Q: What does r2SCAN shifted to the HSE06 gap give for La₅As₂O₁₀Br [No. 12]?
A: The direct-transition absorption onset at α = 1 × 10⁴ cm⁻¹ is 4.49 eV, the theoretical optical absorption onset relative to Eg is 0.08 eV, the direct-transition absorption onset at α = 10 × 10⁴ cm⁻¹ is 5.01 eV, the coefficient of direct absorption for 589 nm light is 0.00 per μm and the ideal solar cell efficiency for a 0.5 μm thick absorber with direct absorption only is 0.0 %.

Q: What does r2SCAN+U shifted to the HSE06 gap give for ScMnKF₆ [No. 163]?
A: The direct-transition absorption onset at α = 1 × 10⁴ cm⁻¹ is 6.03 eV, the theoretical optical absorption onset relative to Eg is 0.32 eV, the direct-transition absorption onset at α = 10 × 10⁴ cm⁻¹ is 9.19 eV, the coefficient of direct absorption for 589 nm light is 0.00 per μm and the ideal solar cell efficiency for a 0.5 μm thick absorber with direct absorption only is 0.0 %.

Task: estimate the r2SCAN+rVV10 shifted to the HSE06 gap result for C₁₄H₁₂O₈SZn [No. 13].
Answer: direct-transition absorption onset at α = 1 × 10⁴ cm⁻¹ 4.37 eV, theoretical optical absorption onset relative to Eg 0.00 eV, direct-transition absorption onset at α = 10 × 10⁴ cm⁻¹ 4.40 eV, coefficient of direct absorption for 589 nm light 0.00 per μm and ideal solar cell efficiency for a 0.5 μm thick absorber with direct absorption only 0.0 %

Q: What does r2SCAN+U shifted to the HSE06 gap give for USr₃NaO₆ [No. 167]?
A: The direct-transition absorption onset at α = 1 × 10⁴ cm⁻¹ is 5.71 eV, the theoretical optical absorption onset relative to Eg is 1.66 eV, the direct-transition absorption onset at α = 10 × 10⁴ cm⁻¹ is 5.91 eV, the coefficient of direct absorption for 589 nm light is 0.00 per μm and the ideal solar cell efficiency for a 0.5 μm thick absorber with direct absorption only is 0.0 %.

Task: estimate the r2SCAN shifted to the HSE06 gap result for Ca₃TeO₆ (tricalcium tellurate) [No. 146].
Answer: direct-transition absorption onset at α = 1 × 10⁴ cm⁻¹ 5.69 eV, theoretical optical absorption onset relative to Eg 0.43 eV, direct-transition absorption onset at α = 10 × 10⁴ cm⁻¹ 6.02 eV, coefficient of direct absorption for 589 nm light 0.00 per μm and ideal solar cell efficiency for a 0.5 μm thick absorber with direct absorption only 0.0 %

Task: estimate the r2SCAN shifted to the HSE06 gap result for slawsonite (strontium aluminosilicate).
Answer: direct-transition absorption onset at α = 1 × 10⁴ cm⁻¹ 7.58 eV, theoretical optical absorption onset relative to Eg 0.88 eV, direct-transition absorption onset at α = 10 × 10⁴ cm⁻¹ 8.34 eV, coefficient of direct absorption for 589 nm light 0.00 per μm and ideal solar cell efficiency for a 0.5 μm thick absorber with direct absorption only 0.0 %

Task: estimate the r2SCAN shifted to the HSE06 gap result for Ca2CuF6 [Cmce].
Answer: direct-transition absorption onset at α = 1 × 10⁴ cm⁻¹ 7.60 eV, theoretical optical absorption onset relative to Eg 2.02 eV, direct-transition absorption onset at α = 10 × 10⁴ cm⁻¹ 7.87 eV, coefficient of direct absorption for 589 nm light 0.00 per μm and ideal solar cell efficiency for a 0.5 μm thick absorber with direct absorption only 0.0 %

Task: estimate the r2SCAN shifted to the HSE06 gap result for thortveitite-type cadmium diarsenate.
Answer: direct-transition absorption onset at α = 1 × 10⁴ cm⁻¹ 4.28 eV, theoretical optical absorption onset relative to Eg 0.58 eV, direct-transition absorption onset at α = 10 × 10⁴ cm⁻¹ 5.47 eV, coefficient of direct absorption for 589 nm light 0.00 per μm and ideal solar cell efficiency for a 0.5 μm thick absorber with direct absorption only 0.0 %